First-principles data

| Crystal | System | Method | Remark | Cu 2p3/2 BE (vs. EF, one-point calibration to experiment) [eV] | Cu 2p3/2 binding energy shift relative to the substrate peak [eV] |
|---|---|---|---|---|---|
| bare Cu(111) surface | surface Cu atom (bonded to H and 9 Cu; 0.1 Å above the adsorbate-free surface's top heavy atom; one of 3 alike) beside the adsorbed product of the step H2O → OH* + H* (H2O dissociates at a bond to H), θ = 1.14 nm⁻² | RPBE ΔSCF on r2SCAN+rVV10 geometries | the product may have lower forms | 932.70 | -0.11 |